The fluorine–lithium complex (F_N–Li_Ga) in α-gallium nitride (charge +1, spin 1/2, about Cs symmetry, nucleus: N with 4 Ga at 1.94 to 1.95 Å, 3.0 Å from the atom with the most spin) was studied in DFT-HSE06, where its isotropic ¹⁴N hfcc equals 3.52 MHz, its dipolar hyperfine coupling T of ¹⁴N (A∥ = A_iso + 2T) equals 2.77 MHz, its e²Qq/h (¹⁴N) equals 0.42 MHz, its asymmetry parameter of the electric-field-gradient (EFG) tensor equals 0.09, its Voronoi spin population of the atom equals 0.048 electrons and its PAW-sphere s spin population of the atom equals 0.002 electrons. Within PBEsol on HSE06 geometries, the beryllium–scandium complex (Be_Al–Sc_Al) in wurtzite aluminum nitride (charge 0, spin 1/2, about C1 symmetry, nucleus: N with 3 Al at 1.88 to 1.89 Å, with the most spin) is found to have an isotropic ¹⁴N hfcc of 15.7 MHz, a dipolar hyperfine coupling T of ¹⁴N (A∥ = A_iso + 2T) of 28.2 MHz, an e²Qq/h (¹⁴N) of 4.52 MHz and a Voronoi spin population of the atom of 0.613 electrons. The silicon–silicon complex (Si_B–Si_B) in c-boron nitride (charge +1, spin 1/2, about C2v symmetry, nucleus: N with 4 B at 1.57 to 1.58 Å, 2.93 Å from the atom with the most spin) was studied in r2SCAN on HSE06 geometries (remark: in a test radical the isotropic part was over 25% off the all-electron value), where its isotropic ¹⁴N hfcc equals 8.76 MHz and its dipolar hyperfine coupling T of ¹⁴N (A∥ = A_iso + 2T) equals 0.83 MHz.